DFT results

La8AsP3Se4 [C2] by hybrid DFT (HSE06) -> density of states within about 0.4 eV of the Fermi energy 0.324 states/eV per atom
purple plague (AuAl2), Al-site Ir (IrAl), 1/16 substitution by r²SCAN+SOC -> density of states within about 0.4 eV of the Fermi energy 0.341 states/eV per atom
FeCo4Al3 [P4/mmm], neutral Fe monovacancy (VFe), simulation box of 32 atoms by DFT-PBEsol -> density of states within about 0.4 eV of the Fermi energy 0.591 states/eV per atom, spin polarisation in the vicinity of the Fermi level -5.60 %, net spin magnetisation per cell 14.21 μB, highest spin moment of any atom 2.804 μB
Nb14MoRh [P4/mmm], Nb-site W (WNb) (site 1 of 5), 1/28 substitution by DFT-PBEsol -> density of states within about 0.4 eV of the Fermi energy 0.993 states/eV per atom
Mo3ReS5Se3 [Cm], neutral S vacancy (site 1 of 5), 24-atom cell by vdW-DF2 (remark: doubtful: the cells may differ in a second way, such as a distortion that only some of them made, so their differences needn't come from the stated change) -> density of states within about 0.4 eV of the Fermi energy 0.366 states/eV per atom
Mg6Pd5Sn [C2/m], neutral N interstitial, 24-atom cell by hybrid DFT (HSE06) -> density of states within about 0.4 eV of the Fermi energy 0.255 states/eV per atom
Co7Pd2Ni [P3m1] by DFT-PBEsol -> density of states within about 0.4 eV of the Fermi energy 0.967 states/eV per atom, spin polarisation in the vicinity of the Fermi level -60.60 %, highest spin moment of any atom 1.815 μB
Rh5Te8 [P-3m1], Te-site Se (SeTe) (3-fold site), 1/16 substitution by revTPSS -> density of states within about 0.4 eV of the Fermi energy 0.549 states/eV per atom